Calculated properties

formula & symmetry & case & functional & remark & substitution energy [eV] \\
\hline
InSb-IV & Cmcm & Se substituting for Sb (6-fold site), 1 in 12 & HSE06 & - & -0.82 \\
In3Ga3As4Sb2 & Pmm2, #25 & P incorporated on the Sb sublattice (P_Sb) (next to 4 In), site fraction 1/4 & r²SCAN+D3(BJ) & - & -0.57 \\
Zn3SSeTe & Pm, #6 & Sb incorporated on the Te sublattice (Sb_Te) (site 1 of 2), site fraction 1/4 & PBEsol+D3(BJ) & doubtful: it includes the strain energy of another functional's geometry & 1.46 \\
Li2CuAsS4 & I-42m, #121 & Sb incorporated on the S sublattice (Sb_S), site fraction 1/20 & vdW-DF2 & doubtful: it includes the strain energy of another functional's geometry & 2.13 \\
FeAsO4 & C2, #5 & Co incorporated on the Fe sublattice (Co_Fe), site fraction 1/4 & SCAN+rVV10 & doubtful: it includes the strain energy of another functional's geometry & 1.36 \\
SrPt3Si2 & P6/mmm, #191 & In incorporated on the Si sublattice (In_Si), site fraction 1/12 & PBEsol & - & 0.59 \\
TiMnCu4In2 & P4/mmm, #123 & Mo incorporated on the Ti sublattice (Mo_Ti), site fraction 1/4 & PBEsol & - & 1.73 \\
GaAlAsSb & P3m1 & Ge substituting for Sb (next to 4 Ga), 1 in 9 & r²SCAN & - & 0.48 \\
TiPd2Zn & I4/mmm, #139 & vanadium incorporated on the Ti sublattice, site fraction 1/8 & PET-OMat-S (machine-learned potential) & - & 1.12 \\
SeS & P212121 & Sb substituting for Se (site 2 of 2), 1 in 16 & r²SCAN+D4 & doubtful: it includes the strain energy of another functional's geometry & 0.21 \\
MgCd4S2Se3 & Cm, #8 & Zn incorporated on the Cd sublattice (Zn_Cd) (site 2 of 4), site fraction 1/12 & r²SCAN+D3(BJ)-ATM & - & -0.10 \\
Zn2In2S5 & R3m, #160 & Ag incorporated on the Zn sublattice (Ag_Zn) (site 1 of 2), site fraction 1/8 & r²SCAN+D3(BJ) & - & 1.60 \\